Simulation summary

Crystal	Case	Theory	Remark	Ionisation energy of occupied level 7, counted from the highest, degenerate levels grouped [eV]	Ionisation energy of occupied level 8, counted from the highest, degenerate levels grouped [eV]	Ionisation energy of occupied level 9, counted from the highest, degenerate levels grouped [eV]	Ionisation energy of occupied level 10, counted from the highest, degenerate levels grouped [eV]	Ionisation energy of occupied level 11, counted from the highest, degenerate levels grouped [eV]	Ionisation energy of occupied level 12, counted from the highest, degenerate levels grouped [eV]
gaseous WCl5	name: tungsten pentachloride	G0W0@ωB97X-D3(BJ)//ωB97X-D3(BJ)	not checked against measurements	13.4	13.9	14.3	14.5	14.7	15.3
gaseous CoCp(CO)(N2)	name: carbonyl(cyclopentadienyl)(dinitrogen)cobalt	G0W0@ωB97X-D3(BJ)//ωB97X-D3(BJ)	not checked against measurements; a ground state's spin is unsure	13.3	13.8	14.3	15.2	15.3	15.8